Computed values

the reaction Rh(C2H4)2(Cp)* + H* → Rh(C2H4)2* + CpH* on Rh(111) was studied in RPBE//rev-vdW-DF2 (remark: only an estimate, as no saddle converged), where its reaction barrier referenced to the separately adsorbed reactants equals 0.64 eV.
Within optB88-vdW//rev-vdW-DF2, the surface reaction Ti(CH3)I3* + H* → TiI3* + CH4* on the Al-terminated Al3Ti(110) surface (remark: the same calculation in rev-vdW-DF2 missed its lab check; a lower path, on which other bonds change too, may exist) is found to have a reaction barrier referenced to the separately adsorbed reactants of 1.20 eV.
Within optB88-vdW//rev-vdW-DF2, the reaction step from Al(CH3)2* and MoO2Cl2* to Al(CH3)2Cl* and MoO2Cl* on the Mo(321) facet (remark: the same calculation in rev-vdW-DF2 missed its lab check; the barrier may be too low, as DFT didn't follow the whole path; a much lower path may exist) is found to have a reaction barrier referenced to the separately adsorbed reactants of 1.86 eV.
the reaction Ru(C2H5)Cp(CO)2* + O* → Ru(CH3CH)Cp(CO)2* + OH* on Ru(0001) was studied in r2SCAN+rVV10//rev-vdW-DF2 (remark: the same calculation in rev-vdW-DF2 missed its lab check), where its reaction barrier referenced to the separately adsorbed reactants equals 1.41 eV.
Within RPBE//rev-vdW-DF2, cyclo[CCCH2CH2CCHCH2CH2]* + O* → cyclo[CCCH2CH2CHCCH2CH]* + OH* on Ir(211) (remark: the barrier may be too low, as DFT didn't follow the whole path) is found to have a reaction barrier referenced to the separately adsorbed reactants of 2.57 eV.
the reaction PtCl2(CO)2* + SiI3* → PtCl(CO)2* + SiClI3* on Si-terminated PtSi(011) (axes b < a < c) was studied in RPBE//rev-vdW-DF2 (remark: a pose with a barely broken bond is lower; the path may rise further; only an estimate, as no saddle converged; the top lies below the separated reactants or products), where its reaction barrier referenced to the separately adsorbed reactants equals -0.30 eV.
the elementary step Ni(CH2CHCH2)2* + H* → Ni(CH2CHCH2)* + CH3CHCH2* on Al/Ni-terminated NiAl(110) was studied in rev-vdW-DF2 (remark: this method missed its lab check), where its reaction barrier referenced to the separately adsorbed reactants equals 0.64 eV.
Within RPBE//rev-vdW-DF2, the step in which adsorbed CCHCHO and adsorbed O react to give adsorbed CCHCO and adsorbed OH on Cu(111) is found to have a reaction barrier referenced to the separately adsorbed reactants of 1.05 eV.
Within rev-vdW-DF2, MoO(OH)* + H* → MoO* + H2O* on the Si-terminated (10-11) surface of hexagonal MoSi2 (remark: this method missed its lab check; the barrier may be far too high, as the path may not begin at the reactant's lowest pose; only an estimate, as no saddle converged) is found to have a reaction barrier referenced to the separately adsorbed reactants of 2.23 eV.
the reaction NbF5* + SiCl3* → NbF4* + SiCl3F* on Si-terminated NbSi2(10-12) was studied in rev-vdW-DF2 (remark: this method missed its lab check; further bonds break past the saddle), where its reaction barrier referenced to the separately adsorbed reactants equals 0.60 eV.
Within optB88-vdW//rev-vdW-DF2, the reaction Ta(CH3O)2* + H* → Ta(CH3O)* + CH3OH* on Si-terminated TaSi2(10-12) (remark: the same calculation in rev-vdW-DF2 missed its lab check; a lower path, on which other bonds change too, may exist) is found to have a reaction barrier referenced to the separately adsorbed reactants of 1.73 eV.
the reaction W(CH3)2* + H* → W(CH3)* + CH4* on W(110) was studied in RPBE//rev-vdW-DF2, where its reaction barrier referenced to the separately adsorbed reactants equals 1.76 eV.
the conversion of adsorbed C5H4Et and one O adatom into the adsorbates cyclo[C(CHCH3)CHCHCHCH] and OH on Co(0001) was studied in r2SCAN+rVV10//rev-vdW-DF2 (remark: the same calculation in rev-vdW-DF2 missed its lab check), where its reaction barrier referenced to the separately adsorbed reactants equals 0.94 eV.
Within RPBE//rev-vdW-DF2, the elementary step *Si2H6 + *F → *SiH3SiH2 + *HF on the Si-terminated RhSi(011) surface (MnP structure, b < a < c) (remark: the barrier may be far too high, as the path may not begin at the reactant's lowest pose; probably too high; only an estimate, as no saddle converged) is found to have a reaction barrier referenced to the separately adsorbed reactants of 0.89 eV.
the elementary step TiNF3* + H* → TiNF2* + HF* on N/Ti-terminated TiN(100) was studied in RPBE//rev-vdW-DF2 (remark: freeing the products takes more than this barrier; a reactant or product has no intact minimum), where its reaction barrier referenced to the separately adsorbed reactants equals 1.40 eV.
the reaction CH2* + O* → CH* + OH* on Pt(111) was studied in r2SCAN+rVV10//rev-vdW-DF2 (remark: the same calculation in rev-vdW-DF2 missed its lab check), where its reaction barrier referenced to the separately adsorbed reactants equals 1.48 eV.
Within rev-vdW-DF2, the reaction Ti(N(CH3)2)3(Cp)* + H* → Ti(N(CH3)2)3* + CpH* on Al-terminated γ-TiAl(110) (remark: this method missed its lab check; the program warned about an electronic state; only an estimate, as no saddle converged) is found to have a reaction barrier referenced to the separately adsorbed reactants of 1.85 eV.
Within r2SCAN+rVV10//rev-vdW-DF2, the IrCl(CO)3(a) + SiCl3(a) → Ir(CO)3(a) + SiCl4(a) step at the silicon-terminated (011) plane of IrSi (indexed with b < a < c) (remark: the same calculation in rev-vdW-DF2 missed its lab check; the surface itself rearranges; only an estimate, as no saddle converged) is found to have a reaction barrier referenced to the separately adsorbed reactants of 1.92 eV.
Within RPBE//rev-vdW-DF2, the surface reaction AlH(CH3)2(ads) + TaCl5(ads) → AlH(CH3)2Cl(ads) + TaCl4(ads) on Al-terminated Al3Ta(110) is found to have a reaction barrier referenced to the separately adsorbed reactants of 0.64 eV.